First-principles data

AgMg2InS4 [I-42m] | r²SCAN | band-gap shift per unit pressure: 48.1 meV/GPa | calculated volume deformation potential of the band gap a_V: -2.85 eV | calculated derivative of the smallest direct gap with respect to ln V: -2.85 eV | bulk modulus (K): 59.2 GPa
Sr6In2ON [Fm-3m] | r²SCAN+rVV10 | net magnetic moment μ: 0.00 μB/atom
Rb2HfO2(OH)2 [C2/m] | r²SCAN with spin–orbit coupling | SOC-corrected r2SCAN band gap: 4.51 eV
Sc4TiPt5 [P4/mmm] | r²SCAN | shear modulus μ: 39.1 GPa | tensile modulus: 108 GPa | Poisson's ratio (μ): 0.38 | crystal density: 11.5 g/cm^3 | bulk modulus (K): 154 GPa | universal elastic anisotropy index: 0.72